## an O vacancy with added F near the interface of amorphous Al2O3 on amorphous InGaZnO4, 0.6 Å into the amorphous Al2O3 from interface 1
HSE06 hybrid DFT results
remark: one site in one model; a lower structure may be missing; not checked against measurements
binding energy (positive if bound) relative to a free F atom (Fermi level at the VBM of amorphous InGaZnO4): 1.99 eV
binding energy (positive if bound) relative to a free F atom (Fermi level at mid-gap of amorphous InGaZnO4): 3.30 eV
binding energy (positive if bound) relative to a free F atom (Fermi level at the CBM of amorphous InGaZnO4): 4.61 eV